Within HISS+SOC, a sheet of ZrSn2S6 (P-31m) (3 layers) (remark: doubtful) is found to have an orientationally averaged effective hole mass (harmonic average) of 0.556 m₀.

A (11-20)-oriented surface of F6 Sr1 V1 Zn1 (P312, #149) (5.4 Å film) was studied in HISS (remark: doubtful: it includes the strain energy of another functional's geometry), where its surface energy per unit area equals 0.58 J/m2.

Within r2SCAN meta-GGA, N substituting for O (site 3 of 3) in O5 Y2 Zr1 (C2/c, #15) (1 in 20) (remark: doubtful) is found to have a calculated widest DOS gap near the Fermi level E<sub>F</sub> of 2.562 eV.

MoRuGe (P-6m2) was studied in DFT (PBEsol), where its Debye temperature from elastic constants equals 429.7 K.

A neutral S vacancy (site 4 of 4) in PbSn2ZnS4 (Cm) (32-atom cell, from the pure elements) was studied in r2SCAN meta-GGA, where its ΔE<sub>f</sub> equals 2.37 eV.

Within optB88-vdW, Pb substituting for Mo (next to 8 Mo and 4 Ru) in Co1 Mo5 Ru8 (Cm, #8) (1 in 15) is found to have a DOS near E<sub>F</sub> (about ±0.4 eV) of 0.990 states/eV per atom.

Within HSE06 hybrid DFT, a 2D form of F6 Mo1 Zn1 is found to have an ionization potential of 7.81 eV.

Within DFT (PBEsol), a (10-10)-oriented surface of Ba1 In4 Ir1 Rh2 (R-3m, #166) (3.9 Å film) (remark: doubtful) is found to have a DOS near E<sub>F</sub> (about ±0.2 eV) of 0.597 states/eV per atom.